Calculations on dissociative electron capture by gaseous HfHF₂ to give HfF₂ + H⁻ with PBE0-D3(BJ)//ωB97X-D3(BJ) (remark: not checked against measurements; the spin-orbit correction may lower a closed shell slightly too much) yield a 0 K thermochemical threshold energy of 2.46 eV.
Calculations on the band of the antisymmetric N-H stretch of weakly hydrogen-bonded NH2 bonded to Si (one mode per cell) at the reacting site after the step N-H* + SiMe2(NMe2)2 → N-SiMe2(NMe2)* + HNMe2 on (0001) face of beta-Si₃N₄ carrying 6.0 NH₂ sites and 6.0 NH sites per nm² (1.5 nm² cell) with rev-vdW-DF2 (remark: not checked against measurements; the product may have lower forms) yield an absolute IR intensity A per cell (E-field perpendicular to the surface) of 9.7 km/mol.
With PBE0-D3(BJ)/SMD//B3LYP-D4, we obtain for the transformation of CH₃C(O)OOH plus SiH₂F(GeH₃) into CH₃COOH plus SiHF(OH)(GeH₃) under aqueous conditions (undissociated molecules at 1 mol/L in pure water, no explicit solvent) (remark: checked against only a few measurements) a ΔrG(25 °C) of -434.1 kJ mol⁻¹.
With PBE0-D3(BJ)//ωB97X-D3(BJ), we obtain for the gas-phase dissociative ionization e⁻ + GaF3(py) → GaF3 + pyridine⁺ + 2 e⁻ (py: pyridine) (remark: not checked against measurements) a 0 K thermochemical threshold energy of 10.67 eV.